Simulation summary

Calculations on VSn₂TaTe₅Se₃ [Pm, no. 6] with rev-vdW-DF2 (remark: doubtful) yield an energy of mixing from VSn2TaSe8 and VSn2TaTe8 in the P2/m structure of 6.543 meV/atom.

With PBEsol, we obtain for alpha-CTa2 [P-3m1] a formation energy of -0.7 eV/atom. As measured, CTa2 (P-3m1) has a formation enthalpy of -203 kJ/mol (298 K).